Within LDA, La3PdAl3Si2 (space group P-62m) is found to have an atomic volume of 21.0 A^3/atom.
Within PET-OMAD-S+D3(BJ) (machine-learned potential), CsKLi2Te2 (space group P-3m1) is found to have a single-crystal elastic constant C44 of 17.60 GPa, a ν$_{VRH}$ of 0.210, a polycrystalline P-wave velocity of 3.213 km/s, an isotropic aggregate V$_S$ of 1.946 km/s and a Debye temperature from elastic constants of 206.7 K.
Within MN15, SrHSI (space group P63mc) is found to have a calculated lowest direct band-gap energy E$_{dir}$ of 5.709 eV.
Al3GaPNAs2 (space group Amm2) was studied in HISS, where its atomic volume equals 18.6 A^3/atom.
Within rVV10, IrSF (space group P3m1) (at 2 GPa) is found to have a calculated lowest direct band-gap energy E$_{dir}$ of 1.801 eV.
Within HSE06, Mg$_3$Sc$_2$Rh (space group #123) is found to have a formation energy from the elements of -0.44 eV/atom.
V$_6$GeSi (space group #200) was studied in PBEsol, where its formation energy from the elements equals -0.46 eV/atom.
Cu2CoCrO4 (space group C2/m) was studied in PBEsol, where its G$_{Hill}$ equals 63.64 GPa, its Young's modulus E in the Hill approximation equals 171.3 GPa, its largest on-site spin moment equals 2.346 μB, its ν$_{VRH}$ equals 0.346, its polycrystalline P-wave velocity equals 6.574 km/s and its isotropic aggregate V$_S$ equals 3.190 km/s.
Within HISS, TiPd2Cd (space group P4/mmm) (on the lattice of TiPd2In) is found to have a mean density of states in a window of roughly ±0.2 eV centred on E$_F$ of 0.536 states/eV per atom and a Fermi-surface average of v$_F$ of 4.857 10⁵ m/s.
Within PBEsol, ScInAl$_2$N$_4$ (space group #115) is found to have a harmonic mean of the directional hole effective masses of 0.995 m0, a G$_{Hill}$ of 67.58 GPa, a Young's modulus E in the Hill approximation of 178.8 GPa, a single-crystal elastic constant C11 of 298.7 GPa and a single-crystal elastic constant C12 of 64.52 GPa.
HgAu5Cu2 (space group I4/mmm) was studied in HSE06, where its formation energy from the elements equals -0.03 eV/atom.
Within PBEsol, Lu$_2$MnCo$_2$ (space group #71) (cell parameters taken from Y$_2$MnCo$_2$) is found to have a mean density of states in a window of roughly ±0.2 eV centred on E$_F$ of 1.103 states/eV per atom, a spin polarization around the Fermi energy of -15.14 % and a largest on-site spin moment of 2.585 μB.
Within HSE06, In2Al3As4Sb (space group Cm) is found to have a calculated lowest direct band-gap energy E$_{dir}$ of 1.462 eV.
Within LDA, PbMg4SeTe4 (space group I4/mmm) (at 2 GPa) is found to have a calculated lowest direct band-gap energy E$_{dir}$ of 0.692 eV.
Pt3Al (space group Pm-3m) was studied in LDA, where its mean density of states in a window of roughly ±0.2 eV centred on E$_F$ equals 0.653 states/eV per atom and its Fermi-surface average of v$_F$ equals 3.968 10⁵ m/s.
Within MACE-MPA-0 (machine-learned potential), Cu$_4$SO$_3$ (space group #121) is found to have an atomic volume of 12.6 A^3/atom.
InB4N5 (space group Imm2) was studied in r2SCAN, where its harmonic mean of the directional hole effective masses equals 1.027 m0.
Within MACE-MPA-0 (machine-learned potential), Pd$_6$Ge$_2$Si (space group #174) is found to have a compression modulus of 147 GPa.
La$_2$CoNi$_5$Cu$_4$ (space group #65) was studied in HSE06, where its calculated electronic band gap equals 0.00 eV.
Within PBEsol+D3(BJ), MgAs2 (space group I4122) (+5.4% shear strain between [110] and [001]) is found to have a calculated lowest direct band-gap energy E$_{dir}$ of 0.704 eV.
V$_6$RhSi (space group #200) was studied in PBEsol, where its lowest ω$_{opt}$(Γ) (< 0 if imaginary) equals 168.4 cm-1.
BaAgInSn$_2$ (space group #44) was studied in PET-MAD-S 1.6 (machine-learned potential), where its G$_{Hill}$ equals 20.24 GPa, its Young's modulus E in the Hill approximation equals 53.02 GPa, its ν$_{VRH}$ equals 0.310, its polycrystalline P-wave velocity equals 3.266 km/s, its isotropic aggregate V$_S$ equals 1.716 km/s and its Debye temperature from elastic constants equals 186.2 K.
Co$_4$GaAl$_2$Sn (space group #47) was studied in LDA (remark: doubtful: it includes the strain energy of another functional's geometry), where its ΔH$_{mix}$ relative to Co$_4$GaAl$_3$ (Pmmm) and Co$_4$GaSn$_3$ (Pmmm) equals 35.37 meV atom⁻¹.
Sn3Se2 (space group I4/mmm) was studied in r²SCAN+rVV10, where its formation energy from the elements equals -0.14 eV/atom.
SbAsSe$_3$ (space group #12) was studied in mTASK, where its calculated electronic band gap equals 0.79 eV.
SrCaNCl (space group #166) was studied in r2SCAN, where its atomic volume equals 20.9 A^3/atom.
Within r2SCAN, V$_8$SiGe$_3$ (space group #89) is found to have a lowest ω$_{opt}$(Γ) (< 0 if imaginary) of 83.14 cm-1.
Within PBEsol, CdSbS$_2$Br (space group #12) (remark: without LO-TO splitting) is found to have a top zone-centre optical mode of 309 cm-1.
Within r2SCAN, platinum digermanide (PtGe$_2$) (space group #58) is found to have an electron-phonon resistivity at 300 K of 28.0 uOhm cm. When it is measured, the resistivity is 28.2 μΩ cm.
Within r2SCAN, Li$_2$AuBr (space group #225) is found to have a formation energy from the elements of -0.80 eV/atom.
TiZrSnS6 (space group Cm) (+1.6% biaxial strain in the (001) plane, other dimensions held) was studied in r²SCAN+D3(BJ), where its lowest ω$_{opt}$(Γ) (< 0 if imaginary) equals -40.87 cm-1.
BSiPN4 (space group R3) (+1.5% biaxial strain in the (10-10) plane) was studied in r²SCAN+D4, where its calculated electronic band gap equals 4.67 eV.